Zn2SeTe (R3m, rhombohedral), (0001) biaxial strain, ε = -1.2% by Stillinger-Weber (force field) → volume 25.2 A^3/atom